Calculated properties

Ir8SbAs23 (space group Pm, monoclinic) / r2SCAN meta-GGA / formation energy -0.48 eV per atom
CaCd2As2 (10-11) surface (space group P-3m1, trigonal) / r2SCAN meta-GGA / ionisation energy 4.12 eV
Sr2HfS4 (space group Pbca) / HSE06 with spin-orbit coupling / computed bandgap energy 2.39 eV
Mg16Sn7Ge8SiP32 (space group I-4, tetragonal) / r2SCANh / computed bandgap energy 2.29 eV
Lu5In4 (space group P6_3/mcm, hexagonal) / r2SCAN+rVV10 / shear modulus 39 GPa / modulus of elasticity 98 GPa
Zn4SeS3 (space group I-42m, tetragonal) / r2SCAN+rVV10 / ρ_calc 4.52 g cm⁻³ / energy above the convex hull of competing phases 5 meV/atom / cohesive energy per atom 3.26 eV per atom
rutile TiO2 (space group P42/mnm), ion: O, by: vacancy, directions: 3 / HSE06 (on a learned potential's structures, which DFT didn't relax again where its forces were small, with any size correction from that potential's own relaxations, and in HSE06's lattice) / HSE06 hybrid-functional 3D percolation barrier for oxygen vacancy hopping 1.12 eV
Li2Cr2O7 (space group C2/c, monoclinic) / r2SCAN meta-GGA / incompressibility 36 GPa